Calculated properties

Within PBE+D3(BJ), a sheet of HfZrS4 in C2/m (2 layers) is found to have an electron affinity χ of 5.3 eV.

A freestanding sheet of B2CS was studied in PBE (remark: doubtful), where its valence band maximum below the vacuum level equals 4.7 eV.